Crystal  Space group  Functional  Remark  Calculated VBM–CBM gap [eV]
orthorhombic Ag$_2$NiSnS$_4$ (silver nickel tin sulfide)  Fmm2, No. 42  HSE  doubtful  1.36
rhombohedral SrLa$_2$TiO$_6$ (strontium lanthanum titanium oxide)  R$\bar{3}$, No. 148  HSE  -  4.81
cubic InBa$_2$PO$_6$  Fm$\bar{3}$m, No. 225  HSE  -  2.30
tetragonal Mg-Rh-Ag compound Mg$_4$RhAg  P4/mmm, No. 123  MS-B86bl  -  0.00